Computed values

Compound & Symmetry & Case & Theory & Remark & Result & lab value \\
\hline
SrAu5 & P6/mmm & Cs substituting for Sr, 25% Cs & AM05 & - & density of states within about 0.4 eV of the Fermi level 0.349 states/eV per atom & - \\
RuFe2Ni & P4/mmm & - & LDA (VWN) & - & net moment 1.5 μB/atom & - \\
Pt2GeSi & P21/m & (010) surface, 7.3 Å film & r2SCAN & doubtful & density of states at the Fermi level 0.328 states/eV per atom & - \\
yellow TlI & - & 2D form, 2 monolayers & LDA & - & ionization energy 5.3 eV & TlI (Cmcm): ionisation energy = 5.6 eV (photoelectric emission) \\